First-principles data

hexagonal Zr3O (P6_322), Se_O defect, substituted fraction x = 1/6 | r²SCAN | electronic DOS in a window of about ±0.4 eV centered on the Fermi energy: 0.645 states/eV per atom
NiAs-type TiSe, Sb_Ti defect, substituted fraction x = 1/18 | vdW-DF-cx | electronic DOS in a window of about ±0.4 eV centered on the Fermi energy: 0.795 states/eV per atom
RhPt2 (I41/amd) | TM | electronic DOS in a window of about ±0.4 eV centered on the Fermi energy: 1.608 states/eV per atom
monoclinic Nb2MoAl9 (C2/m) | GGA-PBEsol | electronic DOS in a window of about ±0.4 eV centered on the Fermi energy: 0.273 states/eV per atom | DOS spin polarization near EF: 10.14 % | largest single-site spin moment (m_max): 0.309 Bohr magnetons
C11b Cr2Al (I4/mmm), Lu substituting for Cr, 1 in 18 | HSE | electronic DOS in a window of about ±0.4 eV centered on the Fermi energy: 0.446 states/eV per atom
trigonal HfZrSe3Te (P-3m1), P_Se defect (site 1 of 3), substituted fraction x = 1/18 | rVV10 | electronic DOS in a window of about ±0.4 eV centered on the Fermi energy: 0.231 states/eV per atom
monoclinic VPt3SSe7 (Pm) | N12 | electronic DOS in a window of about ±0.4 eV centered on the Fermi energy: 0.357 states/eV per atom | DOS spin polarization near EF: 44.58 % | largest single-site spin moment (m_max): 1.402 Bohr magnetons
Mn5Si3-type Ti5Si3, C_Si defect, doped with 8.33% carbon | GGA-PBEsol | electronic DOS in a window of about ±0.4 eV centered on the Fermi energy: 0.704 states/eV per atom
trigonal Ta2NbB6 (P-31m), Vac_B× defect, 27 atoms per supercell | GGA-PBEsol | electronic DOS in a window of about ±0.4 eV centered on the Fermi energy: 0.263 states/eV per atom
tetragonal La5Ag2Zn (I4/mcm), Vac_Ag× defect, 32 atoms per supercell | LDA | electronic DOS in a window of about ±0.4 eV centered on the Fermi energy: 1.217 states/eV per atom
trigonal Ba3Nb2SnO9 (P-3m1) | GGA-PBEsol | electronic DOS in a window of about ±0.4 eV centered on the Fermi energy: 0.282 states/eV per atom | enthalpy of mixing ΔH_mix from the Pm-3m end members BaSnO3 and BaNbO3: 42.67 meV per atom
tetragonal Nb2VMo5 (I4/mmm), Ta_Nb defect, doped with 25% tantalum | r2SCAN+D3(BJ)-ATM | electronic DOS in a window of about ±0.4 eV centered on the Fermi energy: 0.602 states/eV per atom
tetragonal TiPd14Sn (P4/mmm) | HSE | electronic DOS in a window of about ±0.4 eV centered on the Fermi energy: 0.628 states/eV per atom
trigonal Ba3Sn8Bi (P3m1), Pb_Sn defect (next to 6 Sn), doped with 12.5% lead | r2SCAN+SOC | electronic DOS in a window of about ±0.4 eV centered on the Fermi energy: 0.393 states/eV per atom
1T-NbS2 (P-3m1), Mg_Nb defect, doped with 25% magnesium | HSE03 | electronic DOS in a window of about ±0.4 eV centered on the Fermi energy: 0.257 states/eV per atom
triclinic NbReS4 (P-1), Bi_Nb defect, substituted fraction x = 1/6 | r2SCAN+rVV10+SOC | electronic DOS in a window of about ±0.4 eV centered on the Fermi energy: 0.268 states/eV per atom
tetragonal ZrTaNb2 (P4/mmm), Vac_Zr× defect, 32 atoms per supercell | HSE | electronic DOS in a window of about ±0.4 eV centered on the Fermi energy: 1.076 states/eV per atom
tetragonal ScZrS (P4/nmm), Sc_Zr× defect, 24 atoms per supercell | r²SCAN | electronic DOS in a window of about ±0.4 eV centered on the Fermi energy: 0.696 states/eV per atom
tetragonal NiAl (I4_1/amd), Au_Ni defect, substituted fraction x = 1/18 | optB86b-vdW | electronic DOS in a window of about ±0.4 eV centered on the Fermi energy: 0.258 states/eV per atom
tetragonal Mg2Rh2Si (P4/mbm), Mg_Si× defect, 40 atoms per supercell | optB88-vdW | electronic DOS in a window of about ±0.4 eV centered on the Fermi energy: 0.368 states/eV per atom
orthorhombic ZrIrAs (Imm2), Vac_Zr× defect (16-fold site), 24 atoms per supercell | MS0 | electronic DOS in a window of about ±0.4 eV centered on the Fermi energy: 0.487 states/eV per atom
orthorhombic Sr2Bi3 (Pnna) | HSE | electronic DOS in a window of about ±0.4 eV centered on the Fermi energy: 0.236 states/eV per atom
rock-salt InP | LDA | electronic DOS in a window of about ±0.4 eV centered on the Fermi energy: 0.507 states/eV per atom
tetragonal Pt5Al (P4/mmm), Vac_Al× defect, 54 atoms per supercell | r²SCAN | electronic DOS in a window of about ±0.4 eV centered on the Fermi energy: 0.975 states/eV per atom